Compound; Symmetry; Method; Remark; Result
Cu8La3Zn; P3m1, trigonal; DFT-r2SCAN; -; "reflectance at a wavelength of 450 nm 55 %; reflectance at a wavelength of 550 nm 61 %; reflectance at a wavelength of 633 nm 64 %; reflectance at a wavelength of 650 nm 64 %"
BCo2Ga2Sr; P4/mmm, tetragonal; DFT-r2SCAN; -; "magnitude of the Co quadrupole coupling constant 37.2 MHz; highest zero-field quadrupole resonance frequency of the Co nuclei 7.68 MHz; principal EFG component Vzz at the Ga site -0.04 ×10²¹ V/m²; ηQ(Ga) 0.00; magnitude of the Ga quadrupole coupling constant 0.176 MHz; highest zero-field quadrupole resonance frequency of the Ga nuclei 0.088 MHz"
MgTi3Zn4; Pmmm, orthorhombic; DFT-r2SCAN; -; bulk modulus B 102 GPa
AgSb3Zr5; P63/mcm, hexagonal; DFT-r2SCAN; -; "volume-specific absorption cross-section σ_abs/V of a small sphere in H₂O (400–700 nm) 16 μm²/μm³; volume-specific absorption cross-section σ_abs/V of a small sphere in H₂O (700–1350 nm) 5.4 μm²/μm³"
Cu3KSe5Tm2; Cmcm, orthorhombic; DFT-r2SCAN; 4f levels left out; "pressure derivative of the band gap -50.2 meV/GPa; calculated hydrostatic deformation potential of the gap (dE_g/dlnV) 2.61 eV; calculated volume deformation potential of the minimum direct band gap 2.16 eV; bulk modulus B 52.0 GPa"
Ga2La2Ni3; Cmcm, orthorhombic; DFT-r2SCAN; -; "volume-specific absorption cross-section σ_abs/V of a small sphere in H₂O (400–700 nm) 15 μm²/μm³; volume-specific absorption cross-section σ_abs/V of a small sphere in H₂O (700–1350 nm) 4.9 μm²/μm³"
Ba6P3N; R-3; r²SCAN+rVV10; -; electron band mass 0.36 m₀
AgAu4Mg; C2/m, monoclinic; DFT-r2SCAN; -; "free-carrier plasma energy without interband screening 7.66 eV; minimum Drude plasma frequency over polarization directions 7.38 eV; −ε1/ε2 at 633 nm 2.2; solar absorptance at zero transmittance 21 %; visible light transmittance of a 10 nm film 46 %; energy width ΔE of the hyperbolic window 0.00 eV"
Ir2Mg8Ru; Immm, orthorhombic; DFT-r2SCAN; -; "mean Bader atomic volume of magnesium 6.5 Å3; mean Bader atomic volume of ruthenium 48.5 Å3; mean Bader atomic volume of iridium 45.6 Å3"
Ag15InSn4; P4/mmm, tetragonal; DFT-r2SCAN; -; "free-carrier plasma frequency 7.06 eV; Fermi-surface rms average of vF 11.0 ×10⁵ m/s; figure of merit ρ0λ 11.3 ×10⁻¹⁶ Ω m²; ωp,min 6.56 eV; max. plasma freq. 7.30 eV; ρ × λ (best axis) 10.5 ×10⁻¹⁶ Ω m²"
In2La6Sb; P-62m, hexagonal; DFT-r2SCAN; -; "number of electrons in occupied 5p states per In atom 2.2; indium 5p band centre (filled states only, Fermi level at zero) -1.00 eV; number of electrons in occupied 5s states per Sb atom 1.5; antimony 5s band centre (filled states only, Fermi level at zero) -9.48 eV; number of electrons in occupied 5p states per Sb atom 3.6; antimony 5p band centre (filled states only, Fermi level at zero) -2.86 eV"
Ca4IrSn8; Pmm2, orthorhombic; DFT-r2SCAN; -; "number of electrons in occupied 5d states per Ir atom 8.3; iridium 5d band centre (filled states only, Fermi level at zero) -2.92 eV; number of electrons in occupied 5s states per Sn atom 1.6; tin 5s band centre (filled states only, Fermi level at zero) -7.15 eV; number of electrons in occupied 5p states per Sn atom 2.9; tin 5p band centre (filled states only, Fermi level at zero) -2.53 eV"
Cr2MnSi6; C222, orthorhombic; DFT-r2SCAN; -; E_f -0.19 eV atom⁻¹
F6HgNa2Pd; P1, triclinic; DFT-HSE06; -; "calculated minimum direct energy gap 3.44 eV; calculated band gap with SOC 3.32 eV; calculated direct gap Eg,dir with spin-orbit coupling included 3.39 eV"
ScZrIrCu; F-43m; DFT-r2SCAN; -; "number of electrons in occupied 3d states per Cu atom 9.7; copper 3d band centre (filled states only, Fermi level at zero) -3.37 eV"
Hf2Sc2Zr5; C2/m, monoclinic; DFT-r2SCAN; -; "scandium 3d density of states at the Fermi energy per eV per scandium atom 1.05; hafnium 5d density of states at the Fermi energy per eV per hafnium atom 0.98; zirconium 4d density of states at the Fermi energy per eV per zirconium atom 1.26"
La3Mg2O14Sb3; R-3m, rhombohedral; DFT-r2SCAN; -; "pressure derivative of the band gap 44.4 meV/GPa; calculated hydrostatic deformation potential of the gap (dE_g/dlnV) -7.10 eV; calculated volume deformation potential of the minimum direct band gap -7.04 eV; bulk modulus B 160 GPa"
Ba2MnO6U; Fm-3m, cubic; r²SCAN+U; -; mean Mn spin moment together with the spin it induces in its surroundings 5 μ_B
AuMnSe4; P2/m, monoclinic; DFT-r2SCAN; -; "modulus of rigidity 21.8 GPa; Young's modulus of elasticity 54.4 GPa; ν 0.25; mass per unit volume 6.75 g/cm³; bulk modulus B 32.9 GPa; A^U 1.3"
AlCd2LiTe4; I-4, tetragonal; r²SCAN+rVV10; -; volume 31.8 Å3/atom
AuBa2Ga3Ge4; P-4m2, tetragonal; DFT-r2SCAN; -; DOS at EF 0.33 per eV per atom
F6KNaSn; Pna21, orthorhombic; DFT-r2SCAN; -; "mean Bader atomic volume of potassium 19.4 Å3; mean Bader atomic volume of sodium 8.2 Å3; mean Bader atomic volume of tin 9.3 Å3; mean Bader atomic volume of fluorine 16.9 Å3"
Al10Rh2Y; Cmcm, orthorhombic; DFT-r2SCAN; -; "number of electrons in occupied 4d states per Y atom 2.3; yttrium 4d band centre (filled states only, Fermi level at zero) -2.81 eV; number of electrons in occupied 4d states per Rh atom 8.5; rhodium 4d band centre (filled states only, Fermi level at zero) -3.86 eV; number of electrons in occupied 3p states per Al atom 2.1; aluminum 3p band centre (filled states only, Fermi level at zero) -4.47 eV"
Ca2IrO4; I41/acd; DFT-HSE06; -; calculated minimum direct energy gap 1.09 eV